When a Rb(i)⁰ center in RbBiTe2 (No. 194) (relative to the pure elements, supercell of 32 atoms) is calculated with revPBE (remark: doubtful: it includes the strain energy of another functional's geometry), the formation energy is 1.4 eV.

When a V(Ge)⁰ center (site 3 of 5) in Ge5SiN8 (No. 6) (relative to the pure elements, supercell of 28 atoms) is calculated with PBE+D3(BJ) (remark: doubtful: it includes the strain energy of another functional's geometry), the formation energy is 9.0 eV.

We ran PBEsol on a neutral Si-on-Ge antisite in Hf2V2GeSi (P4mm) (24-atom cell, from the pure elements) and found that its formation energy is -0.3 eV.

When a neutral As vacancy (site 1 of 4) in Ba2As2Se5 (P21) (36-atom cell, from the pure elements) is calculated with PBE, the formation energy is 1.7 eV.

We ran SevenNet-l3i5 (machine-learned potential) on a C(i)⁰ center in Cr3Si-type Mo3Al (molybdenum-rich, 32 atoms/cell) and found that its formation energy is 2.3 eV.

When a neutral Hf-on-Ga antisite in Hf5Ga3 (P63/mcm) (32-atom cell, Ga-rich) is calculated with PBE, the formation energy is 3.0 eV.

We ran optB88-vdW on a S(i)⁰ center in HfSSe (No. 156) (relative to the pure elements, supercell of 27 atoms) (remark: doubtful: it includes the strain energy of another functional's geometry) and found that its formation energy is 1.9 eV.

We ran PBE+D3(BJ) on a H(i)⁰ center in NbMo2TaS8 (No. 187) (relative to the pure elements, supercell of 36 atoms) and found that its formation energy is -0.5 eV.

When a neutral Ar interstitial in Al4N3P (P-43m) (64-atom cell, from the pure elements) is calculated with r2SCAN+D4 (remark: doubtful: the cells may differ in a second way, such as a distortion that only some of them made, so their differences needn't come from the stated change), the formation energy is 0.1 eV.

When a V(O)⁰ center (next to 1 Ge and 2 Si) in GeSiO4 (No. 47) (relative to the pure elements, supercell of 36 atoms) is calculated with PBE+D3 (remark: doubtful: it includes the strain energy of another functional's geometry), the formation energy is 4.4 eV.

We ran rev-vdW-DF2 on a neutral Cr vacancy in rhombohedral CrCl3 (R-3) (32-atom cell, Cl-rich) and found that its formation energy is -0.2 eV.

We ran PET-MAD-S 1.6 (machine-learned potential) on a V(Ge)⁰ center in niobium digermanide (NbGe2) (No. 153) (niobium-rich, 27 atoms/cell) and found that its formation energy is 0.6 eV.

We ran PBEsol+D3(BJ) on a neutral P vacancy in LiPSe2 (Cc) (under +2.4% of biaxial strain in the (100) plane (on the ordered crystal's own axes), 32-atom cell, from the pure elements) (remark: doubtful: it includes the strain energy of another functional's geometry) and found that its formation energy is 1.3 eV.

When an O(i)⁰ center in GeSi7 (No. 115) (in-plane strain: -3% biaxial, plane: (001), cell size: 32 atoms, μ_Si at the Si-rich limit) is calculated with PBEsol (remark: doubtful: it includes the strain energy of another functional's geometry), the formation energy is -2.4 eV.

When a neutral Al vacancy (10-fold site) in Ca2Al3As3 (P4mm) (32-atom cell, from the pure elements) is calculated with PBE (remark: doubtful: it includes the strain energy of another functional's geometry), the formation energy is 0.5 eV.

We ran MACE-MPA-0 (machine-learned potential) on a V(Mg)⁰ center in Mg2PtAg (No. 123) (relative to the pure elements, supercell of 32 atoms) and found that its formation energy is 1.9 eV.

When a H(i)⁰ center in MgZn4O5 (No. 8) (relative to the pure elements, supercell of 30 atoms) is calculated with PBEsol, the formation energy is 1.2 eV.

When a neutral Ta-on-Ru antisite in TiTaRu2 (P4/mmm) (32-atom cell, from the pure elements) is calculated with PET-OMAD-S (machine-learned potential), the formation energy is 0.8 eV.

When a neutral S-on-Se antisite in ZrSSe (P3m1) (27-atom cell, from the pure elements) is calculated with LDA (remark: doubtful: it includes the strain energy of another functional's geometry), the formation energy is -0.5 eV.

When a Cu(i)⁰ center in InGaNAs (No. 156) (relative to the pure elements, supercell of 32 atoms) is calculated with PET-MAD-S 1.6 (machine-learned potential), the formation energy is 1.1 eV.

When a V(Zr)⁰ center in HfZrSi2 (No. 31) (relative to the pure elements, supercell of 32 atoms) is calculated with PET-MAD-S 1.6 (machine-learned potential), the formation energy is 3.8 eV.

We ran PBEsol on a V(Ca)⁰ center in C15 CaPt2 (calcium-rich, 24 atoms/cell) (remark: doubtful: it includes the strain energy of another functional's geometry) and found that its formation energy is 2.9 eV.

When a V(P)⁰ center (next to 4 Al) in InGaAl4P6 (No. 21) (relative to the pure elements, supercell of 24 atoms) is calculated with LDA (remark: doubtful: it includes the strain energy of another functional's geometry), the formation energy is 4.2 eV.

When a V(Ga)⁰ center (site 1 of 2) in InGaAl2N4 (No. 8) (relative to the pure elements, supercell of 32 atoms) is calculated with PBEsol, the formation energy is 7.4 eV.

We ran PBEsol on an As(In)⁰ center (next to 2 As and 2 P) in In4PAs3 (No. 38) (relative to the pure elements, supercell of 32 atoms) and found that its formation energy is 1.7 eV.

When a V(Cd)⁰ center in Na2SrCdSb2 (No. 26) (relative to the pure elements, supercell of 24 atoms) is calculated with AM05 (remark: doubtful: it includes the strain energy of another functional's geometry), the formation energy is 1.8 eV.

When a neutral H interstitial in Ta2O5 (Pbam) (28-atom cell, O-rich) is calculated with PBE, the formation energy is 1.1 eV.

We ran MS2 on a Ge(Si)⁰ center (site 4 of 7) in Ge3Si7 (No. 8) (silicon-rich, 30 atoms/cell) (remark: doubtful: it includes the strain energy of another functional's geometry) and found that its formation energy is -0.1 eV.

When a neutral Nb-on-V antisite in VNbC2 (P-6m2) (36-atom cell, from the pure elements) is calculated with PET-OMat-S (machine-learned potential), the formation energy is 0.2 eV.

When a V(O)⁰ center in montroydite (mercuric oxide) (mercury-rich, 32 atoms/cell) is calculated with r2SCAN+D3(BJ), the formation energy is 0.5 eV.

When a neutral S-on-Se antisite in HfReS2Se2 (P-6m2) (24-atom cell, from the pure elements) is calculated with LAK (remark: doubtful: it includes the strain energy of another functional's geometry), the formation energy is -0.8 eV.

When a V(Ge)⁰ center (site 2 of 2) in Si3CGe2 (No. 156) (relative to the pure elements, supercell of 24 atoms) is calculated with AM05 (remark: doubtful: it includes the strain energy of another functional's geometry), the formation energy is 1.4 eV.